orthorhombic Pb$_2$SiC (Pmm2, no. 25), -3.6% uniaxial strain along [001]
functional: rev-vdW-DF2
V/N: 23.1 A^3/atom

Ge2STe (R3m), +1% biaxial strain in the (10-10) plane
functional: PBEsol
V/N: 22.7 A^3/atom